Compound; Space group; System; Method; Remark; Result
4H-SiC; P63mc; Al on Si's site next to vanadium (V, which isn't a vacancy) on Si's site, 4H polytype, charge -1, spin 1/2, on the hexagonal site of Si and the quasi-cubic site of Si, about Cs symmetry, nucleus: Al with 4 C at 1.97 to 2.00 Å, part of the defect, 3.09 Å from the atom with the most spin; PBEsol on HSE06 geometries; the isotropic part lacks core polarization; "²⁷Al isotropic hyperfine coupling constant -1.51 MHz; ²⁷Al anisotropic hyperfine constant b (A∥ = a + 2b) -0.68 MHz"
H2* dissociation to 2 H* on NiSi2(111) (Si-terminated, 15.6 Si/nm² precoverage); -; supercell area of 1.15 nm²; optB88-vdW//rev-vdW-DF2; not checked against measurements; energy of reaction with all species adsorbed separately -0.28 eV
wurtzite ZnO; P63mc; interstitial N, charge 0, spin 1/2, about Cs symmetry, nucleus: O with 4 Zn at 1.96 to 1.97 Å, 3.21 Å from the atom with the most spin, mean of 2 alike; DD-PBE0 on HSE06 geometries; the sign means little, as η is near 1; electric quadrupole interaction constant eQV_zz/h of O-17 0.70 MHz
clean Ag(111); -; ordered monolayer of the phosphonic acid C12H27O3P (R-PO(OH)2 → RPO3* + H2, R = dodecyl), 3.97 molecules per square nanometre, with 2 in the computational cell; r²SCAN+rVV10 on rev-vdW-DF2 geometries; "this kind of calculation missed its lab check; such changes were mostly too negative"; work function shift ΔΦ on coating 0.74 eV
aqueous cleavage of the Si-Si bond of SiHF-Si on an edge of a ten-atom cage cut from silicon and capped with H, as on a (100) face (a cluster model of silicon) by acid hydrolysis with H3O⁺; -; 3 additional explicit water molecules, 1 M etchant, associative mechanism; ωB97M-V/SMD//B3LYP-D4; "this method missed its lab check; probably too high, as the hydronium must stay beside the bond"; "ΔEel(separated reactants → reactant complex) -26.3 kJ mol⁻¹; electronic energy of TS1 (Si–O bond formation and 2 H transfers) relative to the separated reactants 56.3 kJ mol⁻¹; adduct-intermediate electronic energy measured from the reactants at infinite separation 52.5 kJ mol⁻¹; relative electronic energy of TS2 (Si-Si breaking and 2 H transfers) vs. separated reactants 73.4 kJ mol⁻¹; ΔEel(separated reactants → product complex) -93.4 kJ mol⁻¹"
amorphous Y2O3; -; one He atom, at one cell's bottleneck, in a ring of 3 Y and 3 O atoms, centred 1.68 Å from the nearest atom of the undisturbed glass, closest contact He to O 2.08 Å; r²SCAN+rVV10; "not checked against measurements; a learned potential made the glass; bonds of the glass change"; "Ea for permeation (highest transition state on the easiest route through the glass vs. the free gas) 1.43 eV; migration barrier from the lowest-energy site to the highest saddle point on the most favorable path through the glass 1.28 eV; zero-point energy correction to the permeation barrier 0.09 eV"
wurtzite AlN; -; complex formed by a Be-on-Al substitution and a Ge-on-Al substitution (BeAl–GeAl), charge +1, spin 1/2, about C1 symmetry, nucleus: N with 3 Al at 1.88 to 1.89 Å, with the most spin; DD-PBE0 on HSE06 geometries; -; "¹⁴N Fermi contact hyperfine constant 21.7 MHz; nitrogen-14 anisotropic hyperfine parameter (A∥ − a)/2 35.3 MHz; e²Qq/h (¹⁴N) 5.70 MHz; site spin magnetisation (Voronoi-cell integration) 0.762 electrons"
Nb; Im-3m; Cl migration by the interstitial mechanism, at the highest saddle for diffusion in three dimensions, Cl next to 8 Nb; r2SCAN; -; "energy ħω of the lower of the two Cl modes transverse to the diffusion path (frozen lattice) 48 meV; vibrational quantum of Cl for the higher of two modes orthogonal to the reaction coordinate (rigid host) 48 meV"
Al(C2H5)3Cl on the θ-CuAl2(101) surface terminated by Al and Cu; -; -; RPBE//rev-vdW-DF2; the same calculation in rev-vdW-DF2 missed its lab check; formation energy relative to Al(s), CH4(g), HCl(g) and H2(g) 3.96 eV
bare InP(110) surface; -; etch step CH2F2(g) → CH2F (on 1 P) + F (on 1 In) (CH2F2 breaking its C-F bond), 1.47 nm² supercell; RPBE//r²SCAN+rVV10; not checked against measurements; "intrinsic activation energy (relative to the adsorbed reactant) 1.07 eV; transition-state energy vs. reactants at infinite separation 1.12 eV; reverse barrier 1.68 eV; Ea,overall (largest rise from any state to a later one) 1.12 eV"
(10-11) hexagonal TaN surface; P-6m2; WC-type structure, 17.2 Å slab relaxed in a 1×1 surface cell, cleaved between planes 1.59 Å apart, Ta-terminated on one side and N-terminated on the other, on the N-terminated face, for the N atom 1.82 Å below the topmost atom; r2SCAN; r2SCAN probably overstates the clean faces' magnetism; "vertical shift from the bulk lattice site (positive towards the vacuum) 0.00 Å; lateral atomic relaxation from the bulk-truncated position 0.00 Å; Bader charge -1.63 e; minimum N-Ta distance 2.226 Å; site-resolved magnetic moment 0.00 μB"
β-Si3N4(0001) with 6.0 NH2/nm² and 6.0 NH/nm²; -; "band of the twist of NH2 bonded to Ru and Si (mixed with the rock of CH3 bonded to C; 2 modes per cell) at the reacting site after the step Ru(dmbd)(CO)3 → Ru(dmbd)(CO)2* + CO (dmbd = 2,3-dimethylbutadiene), 1.5 nm² surface cell"; PBEsol; "not checked against measurements; the product may have lower forms"; IIR per cell (E ⊥ surface) 17 km/mol
clean Ti(0001); -; "surface Ti atom (bonded to H and 9 Ti, and to N and C of the adsorbate; 0.1 Å above the adsorbate-free surface's top heavy atom) beside reacted SiMe2(NMe2)2 (split into C4H10NSi (on Ti), 2 × H (on Ti) and C2H6N (on Ti)), surface coverage 0.84 nm⁻²"; r²SCAN+rVV10; other products may be lower; "d_Ti-H 2.06 Å; shortest Ti–Ti bond length 2.82 Å; maximum bond distance r_max(Ti–Ti) 3.09 Å; length of the Ti-N bond to the adsorbed species 2.13 Å; length of the Ti-C bond to the adsorbed species 2.50 Å"
Be-doped GaSb (F-43m, 5.5×10²⁰ cm⁻³, 3.12% of Ga sites substituted); -; periodically repeated neutral impurity, at the pure host's r2SCAN+rVV10 lattice constants, SOC not included; LAK on r²SCAN geometries; not checked against measurements; "energy of the L-point electron valley measured from the conduction-band edge, without doping 0.126 eV; doping-induced change in the conduction valley offset EL − Ec -0.030 eV; energy of the Δ valley (0.81 of the way from Γ to X) above the conduction band minimum in the undoped host 0.455 eV; change in E_valley − Ec on doping for the conduction valley at k = 0.81 ΓX -0.037 eV"
intermediate species in the vapor-phase ligand exchange of NbH2Cl3 with BH3 producing NbH3Cl2 and BH2Cl; -; S = 0, new bonds formed and old bonds not yet broken; ωB97M-V//ωB97X-D3(BJ); not checked against measurements; H − H(separated reactants) at 298 K -91.4 kJ mol⁻¹
2H-WSe2; P6_3/mmc; complex formed by a N-on-Se substitution and a Nb-on-W substitution (NSe–NbW), 2H polytype, at the measured lattice, charge -1, Cs symmetry, local vibrational mode: the highest of 3; PBEsol; -; harmonic frequency 586 cm-1
gaseous AsCl2(hmds); -; name: (bis(trimethylsilyl)amino)dichloroarsine; binary-encounter-Bethe (BEB) theory on G0W0 levels//ωB97X-D3(BJ); not checked against measurements; "electron-impact ionisation rate coefficient for Maxwellian electrons at kT = 2 eV 8.5e-16 m³/s; electron-impact ionisation rate coefficient for Maxwellian electrons at kT = 3 eV 7.6e-15 m³/s; electron-impact ionisation rate coefficient for Maxwellian electrons at kT = 5 eV 5.2e-14 m³/s; electron-impact ionisation rate coefficient for Maxwellian electrons at kT = 10 eV 2.8e-13 m³/s"
cubic BP; F-43m; Ti_B at the (111) CTB, polar rotation twin boundary, defect charge +1, with respect to the same defect in the bulk on the lower-energy side; r²SCAN (VASP); "not checked against measurements; uncertain by about 0.005 eV from the potential step across the fault"; "site energy E_site in hexagonal (ABA) stacking at a distance of 1.0 Å from the central plane of the fault in the anion-face direction 0.187 eV; site energy at 1.6 Å from the fault center toward the cation face (cubic stacking) -0.264 eV; site energy at 3.6 Å from the fault center toward the anion face (cubic stacking) 0.093 eV; site energy at 4.3 Å from the fault center toward the cation face (cubic stacking) 0.072 eV; site energy at 6.9 Å from the fault center toward the cation face (cubic stacking) 0.047 eV"
reaction Ru(cod)(CO)3* → Ru(CO)3* + cod* on Ru(0001) precovered with 10.1 H per nm²; -; 1.59 nm² cell, cod: 1,5-cyclooctadiene; r²SCAN+rVV10//rev-vdW-DF2; "the same calculation in rev-vdW-DF2 missed its lab check on clean surfaces' barriers; a bond is so stretched that an adsorbate may be little more than its pieces; a ligand is bound by another atom than usual; the search may have missed a lower arrangement of the layer; only an estimate, as no saddle converged"; activation energy (Ea) relative to the adsorbed reactant state 2.67 eV
Si–Si bond scission in SiF3-SiH3 (Si cluster model) by aqueous F⁻ in the presence of NH4⁺; -; reactants plus 3 explicit H2O, preformed etchant complex conc. 1 M, associative mechanism; DLPNO-CCSD(T)/CBS//B3LYP-D4 plus ωB97M-V/SMD solvation; "this method missed its lab check; no saddle was found, so a constrained structure stands in for it"; free energy of the Si–F bond-forming transition state TS1 relative to the isolated reactants at 25 °C 32.8 kJ mol⁻¹
alpha-Al2O3; R-3c; interstitial Pt, net spin 1 μB at charge -1 and 0 μB at charge -2, in a metastable form at charge -1; HISS; "one charge is never the lowest (negative U); this method missed its lab check"; "(-/2-) charge transition level above the VBM 5.11 eV; (-/2-) charge transition level below the CBM 4.33 eV"
clean NiSi(010) surface (indexed in Pnma with b as the shortest axis); -; "surface Si atom (bonded to 4 Ni, and to Cl and Nb of the adsorbate; 0.1 Å above the adsorbate-free surface's top heavy atom; one of 2 alike) beside reacted NbCl5 (split into Cl3Nb (on Ni and Si), Cl (on Si) and Cl (on Ni and Si)), surface coverage 0.89 nm⁻²"; r²SCAN+rVV10; "the thin slab distorts; the surface is metastable, as it has a lower form; other products may be lower"; "distance from Si to its nearest bonded Ni neighbour 2.31 Å; largest bond length d(Si–Ni) 2.56 Å; length of the Si-Cl bond to the adsorbed species 2.13 Å; length of the Si-Nb bond to the adsorbed species 2.79 Å"
gas-phase dissociation ScCl3(PMe3) → ScCl2(PMe3) + Cl; -; -; B2GP-PLYP-D3(BJ)//ωB97X-D3(BJ); not checked against measurements; BDE(0 K) 5.58 eV
amorphous Ga-Zn oxide (Ga:Zn = 5:1); -; "O atom (bonded to 3 Ga; 2.39 Å from the defect) at interstitial H (charge +1; as a hydroxyl; nearest metals Ga at 2.4 Å, Ga at 2.5 Å, Ga at 2.9 Å, Ga at 3.0 Å and Ga at 3.0 Å)"; HSE06 on r²SCAN geometries; "such values missed their lab check; a learned potential made the glass"; ¹⁷O quadrupole coupling constant (C_Q) -3.86 MHz